DFT results

| Compound | Space group | Case | Functional | Remark | Top optical phonon [cm-1] |
|---|---|---|---|---|---|
| Ca3Hg2Ga | P4/mmm, No. 123 | with the lattice vectors of Ca3Ag2Ga | r²SCAN | without LO-TO splitting | 181 |
| TiZn2Si | P4/mmm, No. 123 | (001)-plane biaxial strain: -1% | LDA | without LO-TO splitting | 367 |